Computed values

At the HSE06 band edges on the r2SCAN+rVV10 line-up level, a wurtzite ZnO(0001) film sandwiched between two Pt(111) electrodes under short-circuit boundary conditions (8 cation planes thick, fcc Pt strained to fit the film, abrupt single-domain model) (remark: this method missed its lab check; carriers spilled into the film in r2SCAN+rVV10, so barriers and fields reflect a pinned band edge, not the interface) shows an E$_{C}$ − E$_{F}$ at the interface that the polarisation points away from of 0.33 eV, a conduction-band offset from the electrode Fermi level (P toward the interface) of 0.97 eV, an E$_{F}$ − E$_{V}$ at the interface that the polarisation points away from of 2.22 eV and a φ$_{Bp}$ at the interface where P points from the film into the electrode of 1.58 eV. At the r2SCAN+rVV10//rev-vdW-DF2 level, the reaction Rh(EtCp)(cod)(g) + 30 H2O(g) → Rh(s) + 15 CO2(g) + 81/2 H2(g) (cod: 1,5-cyclooctadiene) (remark: this method missed its lab check, putting depositions too far uphill) shows a ΔE$_{rxn}$ (electronic) of 18.01 eV, a free energy of reaction, ΔG$_{r}$, at 200 °C and a partial pressure of 1 bar for each gas of -1.96 eV, a free energy of reaction, ΔG$_{r}$, at 300 °C and a partial pressure of 1 bar for each gas of -4.62 eV and a free energy of reaction, ΔG$_{r}$, at 400 °C and a partial pressure of 1 bar for each gas of -7.39 eV. According to rev-vdW-DF2 on r2SCAN+rVV10 geometries, isolated Rh atom on substrate-free 1T-PtSe$_{2}$ single layer with a cross-layer Se vacancy pair on nearest-neighbour top and bottom sites (remark: not checked against measurements; leaving the opening costs more) has a cross-layer diffusion barrier starting at the landing site of 1.30 eV. According to r2SCAN-D4/SMD//B3LYP-D4, the aqueous cleavage of the Si-N bond of SiH(NH2)2-NHSiH3 (a cluster model of hydrogen-rich nitride or polysilazane) by F⁻ (3 further explicit waters, etchant at 1 mol/L, associative path) (remark: this method missed its lab check) has a Gibbs energy change ΔG for forming the prereaction complex from the separated reactants at 25 °C of 19.3 kJ/mol, a Gibbs free energy change at 25 °C from the separated reactants to transition state 1 (Si-F bond-forming step) of 46.1 kJ/mol, a Gibbs free energy at 25 °C of adduct intermediate Int1 referenced to the infinitely separated reactants of 26.2 kJ/mol, a ΔG‡(TS2, H transfer) measured from the separated reactants at 25 °C of 50.5 kJ/mol, a Gibbs free energy of the second intermediate (adduct) relative to the separated reactants at 25 °C of 56.1 kJ/mol and a ΔG(separated reactants → Si-N cleavage TS3) at 25 °C of 61.3 kJ/mol. At the binary-encounter-Bethe (BEB) theory on Hartree-Fock orbitals with an ωB97M-V threshold level, gaseous c-C6H12 (name: cyclohexane) (remark: not checked against measurements) shows a total electron-impact ionization cross section at 100 eV of 15.2 Å², a total electron-impact ionization cross section at 200 eV of 12.0 Å², a total electron-impact ionization cross section at 500 eV of 7.01 Å² and a total electron-impact ionization cross section at 1000 eV of 4.24 Å². According to r2SCAN+rVV10, initially bare, fully dehydroxylated (siloxane-bridged) α-quartz SiO$_{2}$(0001) after loss of 1.4 O/nm² and uptake of 2 Cl per O lost (1.44 nm² cell) (remark: a rebuilt layer, which a real surface needn't reach) has an energy of the highest occupied electronic state in the slab's upper half, with the vacuum level at zero of -8.53 eV and a CBM of the slab's upper half vs. vacuum of -2.35 eV. At the RPBE + harmonic transition-state theory on rescaled r2SCAN geometries and vibrations level, migration of the H interstitial in titanium monocarbide (Fm$\bar{3}$m, no. 225) (no tunneling, under 1 bar of H2, as if the solution stayed dilute and no compound formed) (remark: not checked against measurements) shows a log₁₀[Φ/(atoms m⁻¹ s⁻¹)] at 100 °C of -1.1, a log₁₀[Φ/(atoms m⁻¹ s⁻¹)] at 400 °C of 8.1 and a log₁₀[Φ/(atoms m⁻¹ s⁻¹)] at 800 °C of 12.4. According to ωB97M-V//ωB97X-D3(BJ), the pre-reaction complex of the gas-phase ligand exchange Ir(CH$_{2}$CHCH$_{2}$)(CO)$_{3}$ + BH$_{3}$ → IrH(CO)$_{3}$ + BH$_{2}$CH$_{2}$CHCH$_{2}$ (singlet) (remark: not checked against measurements) has a ΔH(298 K) relative to separated reactants of -50.3 kJ/mol. At the RPBE on rescaled r2SCAN geometries level, an unsupported 0.77-nm-thick nanosheet with (111) faces, made of rhodium aluminide (Pm$\bar{3}$m, no. 221) (9 atomic layers, both faces Al-terminated, 300 K, current along [1-21]) (remark: not checked against measurements) shows a ballistic conductance per unit width G/W of 5.62 G₀/nm, a ballistic conductance per unit cross-sectional area of 0.555 ×10¹⁵ S/m², a ballistic conductance per unit area relative to bulk of 1.28 and a fraction of bulk conductivity at the same constant scattering time of 1.21. According to r2SCAN-D4/SMD//B3LYP-D4, the aqueous-phase reaction between H$_{3}$PO$_{4}$ and Te(GeH$_{3}$)(GeH$_{2}$OH) forming P(O)(OH)$_{2}$(OGeH$_{2}$OH) and TeH(GeH$_{3}$) (undissociated molecules at 1 mol/L in pure water, no explicit solvent) (remark: checked against only a few measurements) has a ΔG of reaction (25 °C) of 15.0 kJ/mol. At the ωB97M-V//PBE0-D3(BJ) level, the gas-phase reaction cyclo[C(CH(CH3)2)CH2CH2CH(CH3)CH2CH] → cyclo[C(C(CH2)(CH3))CH2CH2CH(CH3)CH2CH] + H2 (remark: not checked against measurements) shows a 298 K enthalpy of reaction of 113.6 kJ/mol. At the PBEsol on rescaled r2SCAN geometries level, an unsupported 0.71-nm-thick nanosheet with (100) faces, made of cobalt disilicide (Fm$\bar{3}$m, no. 225) (5 atomic layers, both faces Si-terminated) shows a DOS at E$_{F}$ of 0.462 states/(eV atom). According to r2SCAN + T-matrix and Boltzmann transport, a Co substitutional in c-silicon (neutral, 1 unpaired electron, 1e20 defects/cm³) (remark: this method missed its lab check; leaves out scattering by the defect's spin or reorientation; rough, as its electronic state depends on the k-points) has a κ$_{L}$ at 200 K of 53.9 W m⁻¹ K⁻¹, a κ$_{L}$ at 400 K of 37.1 W m⁻¹ K⁻¹ and a κ$_{L}$ at 600 K of 28.7 W m⁻¹ K⁻¹. According to r2SCAN meta-GGA, an O atom (bonded to 2 In, 1 Ga and 1 Zn; 2.50 Å from the defect) at an O vacancy holding one H (charge -1; as H on metal; the missing O was bonded to 2 In and 2 Zn; nearest metals Zn at 2.0 Å, In at 2.3 Å, In at 2.4 Å, Ga at 2.5 Å and Zn at 2.6 Å) in amorphous phase of In-Ga-Zn-O with 3:1:1 cation stoichiometry (remark: not checked against measurements; a learned potential made the glass; it may ionize in a larger cell; metals trap two of the electrons, and in HSE06 such forms are almost never as stable as charge +1; without the cell's charged background, about 0.2 eV higher per unit of positive charge; with the core hole its sign may differ) has an O 1s binding energy shift in the initial-state approximation, relative to the O mean in the pristine film of 0.39 eV and a defect-induced initial-state shift in the O 1s binding energy of the same atom of 0.26 eV. According to GGA-PBEsol, the band of the rock of PH2 bonded to Ge (one mode per cell) at the reacting site after the step PH3(g) → PH2* + H* (at two bonded surface atoms (bare Ge and bare Ge)) on Ge(110) covered with hydrogen except at the reacting site (1.4 nm² cell) (remark: not checked against measurements; the product may have lower forms) has an infrared intensity per cell for polarization perpendicular to the surface of 0.0 km/mol. At the r2SCAN meta-GGA level, Li on Si's site in β-Si3N4 (P63/m) (remark: the spin is unsure) shows an on-site magnetic moment of Li in the -1 charge state, integrated over the PAW sphere of -0.01 μB and an on-site magnetic moment of Li in the -2 charge state, integrated over the PAW sphere of -0.01 μB. According to r2SCAN+rVV10, isolated Bi atom on free-standing monolayer h-BN with a tetravacancy (one N and its 3 neighbours removed) whose 6 rim sites are occupied by O (at the transition state for passing through) has an atom-to-midplane distance of the sheet of 0.10 Å, a Q$_{B}$(Bi) of 0.54 e, a Bi magnetic moment (Hirshfeld) of 0.22 μB, a total spin magnetic moment of 1 μB, a minimum Bi–O separation of 2.57 Å and a minimum Bi–B separation of 2.96 Å. At the LAK on r2SCAN geometries level, a Ga atom (bonded to 4 O; 3.78 Å from the defect) at an O vacancy holding one H (charge -1; as H on metal; the missing O was bonded to 3 Ga; nearest metals Ga at 1.9 Å, Ga at 1.9 Å, Ga at 2.3 Å, Zn at 3.2 Å and Ga at 3.3 Å) in amorphous gallium zinc oxide with an atomic Ga:Zn ratio of 2:1 (remark: such values missed their lab check; a learned potential made the glass; metals trap two of the electrons, and in HSE06 such forms are almost never as stable as charge +1) shows a ⁷¹Ga quadrupolar coupling constant C_Q of -14.6 MHz. According to RPBE on rescaled r2SCAN geometries, the Cu-S complex (substitutional Cu and off-center substitutional S on two Al sites) in aluminum (Fm$\bar{3}$m, no. 225) (108-site supercell, 3.11 Å apart, on lattice sites 2.82 Å apart, sharing no host neighbours, S beside 3 Al) (remark: the same calculation in r2SCAN missed its lab check on indium's pairs in Cu and Ag; takes r2SCAN's k-mesh correction, which is too large for this functional; may include binding to the vacancy beside S; may not be converged with the k-mesh) has an E$_{bind}$ (> 0 attractive, < 0 repulsive) of 0.070 eV. At the transition-state theory on rev-vdW-DF2//r2SCAN+rVV10 level, tricarbonyl(trimethylenemethane)ruthenium adsorbed on a full inhibitor layer of butanethiol (bound by BuSH + OH* → C4H9S* + H2O; 3.8 per nm²), less one molecule per cell, on disordered RuO$_{2}$/Ru(0001) with 3.8 OH nm⁻², a stand-in for ruthenium's native oxide (1.57 nm² cell, gas at 10 Pa) (remark: not checked against measurements; its electronic state is in doubt; one patch of a glass that a learned potential made; the reference layer relaxed to a lower form; with estimated vibrations) shows a log10(θ) at adsorption-desorption equilibrium for the intact molecule, 250 °C, reactions ignored of -9.7. At the HSE06 hybrid DFT level, interstitial W in greenockite (cadmium(II) sulfide) shows a shortest W–S separation, defect charge +3 of 2.56 Å and a shortest W–S separation, defect charge +1 of 2.33 Å. According to r2SCAN meta-GGA, a freestanding NW (wire axis ∥ [110], D = 0.93 nm) of niobium phosphide (I4$_{1}$md, no. 109) (20 atoms per repeat, as Nb10P10) (remark: this method missed its lab check on elements' work functions; partly reconstructed from the ideal cut; magnetic here, unlike the bulk, perhaps spuriously) has a work function of 4.05 eV. According to optB88-vdW//rev-vdW-DF2, SiH$_{3}$SiH$_{2}$SiH$_{2}$(ads) → SiH$_{2}$SiH$_{2}$(ads) + SiH$_{3}$(ads) on mixed-terminated (Ni/Si) NiSi(111) (remark: the same calculation in rev-vdW-DF2 missed its lab check) has an activation barrier relative to the adsorbed reactant of 0.68 eV. At the HSE06 ΔSCF on r2SCAN+rVV10 geometries level, a surface Al atom (bonded to 3 O, and to O of the adsorbate; 0.5 Å above the adsorbate-free surface's top heavy atom) beside reacted acetic acid (split into C2H3O2 (on Al) and H (on O)) on pristine α-Al$_{2}$O$_{3}$(0001) (coverage 0.73 per nm²) (remark: its calibration, in a metal, may not carry over; other products may be lower) shows an Al 2p3/2 binding energy (referenced to the vacuum level of the adsorbate-free surface, calibrated to one measured line) of 78.73 eV.